Simulation summary

| crystal | case | theory | remark | gain of s electrons in the atom's sphere (relative to the same atom without the defect) |
|---|---|---|---|---|
| low-density amorphous InGaZnO4 (5.53 g/cm³) | Zn atom (with a share of the trapped electrons; neighbours O at 1.97, 2.06 and 2.09 Å; nearest metal In at 2.58 Å; 2.43 Å from the defect) at interstitial H (charge -1; as a hydroxyl; nearest metals Zn at 2.4 Å, Zn at 2.5 Å, Zn at 2.7 Å, In at 3.2 Å and Ga at 3.3 Å) | DFT (r2SCAN) | a learned potential made the glass; it may ionize in a larger cell; metals trap two of the electrons, and in HSE06 such forms are almost never as stable as charge +1; includes a lasting rearrangement of the glass | 0.07 |